AgAlSnSe₄ in I4̄ by GW (G₀W₀@r2SCAN) => calculated band-gap energy 2.34 eV; vs measured: AgAlSnSe4 (tetragonal): band gap = 1.85 eV